La3LuO6 (Pm), N substituting for O (site 1 of 6), 1 in 18 by HSE06 → lattice parameter along the a axis 3.938 Å, b-axis lattice constant 6.098 Å, c-axis lattice parameter 6.553 Å, doped-site bond distance d_avg, averaged over the 2 nearest neighbours 2.268 Å, lattice volume change on a per-atom basis 0.819 %
trigonal Sc₃In₂GaN₆ (P3̄m1), O-for-N substitution (O_N) (next to 3 Ga and 3 In), substituted fraction x = 1/18 by r2SCAN → lattice parameter along the a axis 3.193 Å, c-axis lattice parameter 15.61 Å, doped-site bond distance d_avg, averaged over the 6 nearest neighbours 2.322 Å, lattice volume change on a per-atom basis 0.173 %